DFT results

Ag2YbP2 (P-3m1, No. 164) was studied in MACE-MPA-0 (machine-learned potential), where its VRH shear modulus G equals 26.85 GPa, its isotropic Young's modulus in the Voigt–Reuss–Hill (VRH) scheme equals 71.43 GPa, its C11 equals 105.2 GPa, its C12 equals 55.90 GPa, its C13 equals 48.55 GPa and its C33 equals 115.0 GPa. W6PtAl (Pm-3) was studied in DFT (r2SCAN), where its VRH shear modulus G equals 150.3 GPa, its isotropic Young's modulus in the Voigt–Reuss–Hill (VRH) scheme equals 385.9 GPa, its C11 equals 597.4 GPa, its C12 equals 147.3 GPa, its C44 equals 114.1 GPa and its Poisson's ratio (Hill) equals 0.284. InIr4Ca2Ge3 (P-4m2, No. 115) was studied in MACE-MPA-0 (machine-learned potential), where its VRH shear modulus G equals 31.63 GPa, its isotropic Young's modulus in the Voigt–Reuss–Hill (VRH) scheme equals 87.12 GPa, its C11 equals 145.1 GPa, its C12 equals 91.24 GPa, its C13 equals 108.3 GPa and its C33 equals 173.0 GPa. Al3TiHf2C2 (P3m1, No. 156) was studied in PET-OMat-S (machine-learned potential), where its VRH shear modulus G equals 28.67 GPa, its isotropic Young's modulus in the Voigt–Reuss–Hill (VRH) scheme equals 79.45 GPa, its C11 equals 259.1 GPa, its C12 equals 72.20 GPa, its C13 equals 68.04 GPa and its C33 equals 146.3 GPa. L12 Cu3Ag (Pm-3m, No. 221) was studied in SevenNet-l3i5 (machine-learned potential), where its VRH shear modulus G equals 36.77 GPa, its isotropic Young's modulus in the Voigt–Reuss–Hill (VRH) scheme equals 100.7 GPa, its C11 equals 151.6 GPa, its C12 equals 115.7 GPa, its C44 equals 59.27 GPa and its Poisson's ratio (Hill) equals 0.369. Within PET-OMat-S (machine-learned potential), Sc5LaSiSe3S2 (Cm, No. 8) is found to have a VRH shear modulus G of 41.82 GPa, an isotropic Young's modulus in the Voigt–Reuss–Hill (VRH) scheme of 106.4 GPa, a Poisson's ratio (Hill) of 0.272, a polycrystalline P-wave velocity of 5.426 km/s, a polycrystalline shear wave velocity of 3.036 km/s and a θD from elastic constants of 363.9 K. SnTi2 (P63/mmc, No. 194) was studied in SevenNet-0 (machine-learned potential), where its VRH shear modulus G equals 20.84 GPa, its isotropic Young's modulus in the Voigt–Reuss–Hill (VRH) scheme equals 58.86 GPa, its C11 equals 148.9 GPa, its C12 equals 115.2 GPa, its C13 equals 74.63 GPa and its C33 equals 178.0 GPa. CdTi4C2As (P-6m2, No. 187) was studied in SevenNet-0 (machine-learned potential), where its VRH shear modulus G equals 52.24 GPa, its isotropic Young's modulus in the Voigt–Reuss–Hill (VRH) scheme equals 137.2 GPa, its C11 equals 195.0 GPa, its C12 equals 88.00 GPa, its C13 equals 89.66 GPa and its C33 equals 178.0 GPa.